GeZnSnO4 [Pmma] by HSE -> calculated lowest direct bandgap 0.919 eV
D019 Ti3Al, (0001) biaxial strain, ε = -2.25% by GGA-PBE -> lowest Γ-point phonon frequency excluding acoustic modes (imaginary reported as negative) 139.8 cm^-1
CdHg3SeTe3 [P4/mmm] by GGA-PBEsol -> calculated energy gap 0.00 eV
Li3Ag3NAs [P3m1] by GGA-PBEsol -> N(E) within ~0.2 eV of EF 0.135 states/eV per atom
LaYO3 [P3m1] by SevenNet-l3i5 (machine-learned potential) -> average volume per atom 15.3 Å³/atom
RbFe2Bi2 [I4/mmm], antiferromagnetic order between adjacent (110) planes by PW91 -> N(E) within ~0.4 eV of EF 0.842 states/eV per atom, maximum atom-resolved spin moment 2.439 μ_B
AgMg4As3 [P-6m2] by r²SCAN -> N(E) within ~0.2 eV of EF 0.167 states/eV per atom
Al4PN3 [P-43m] by GGA-PBEsol -> cell parameter a 4.656 Å, ρ 2.976 g cm⁻³, average nearest-neighbor distance ⟨dNN⟩ 1.992 Å
Heusler Cu2CoSn by WC -> net magnetization 0.23 μB/atom
GeSb2Te4, sheet by GGA-PBE -> CBM depth below vacuum 4.15 eV
Na3Cl2Br [Immm] by GGA-PBE -> calculated energy gap 4.43 eV
LuFe4B [P6/mmm] by GGA-PBE -> average volume per atom 12.7 Å³/atom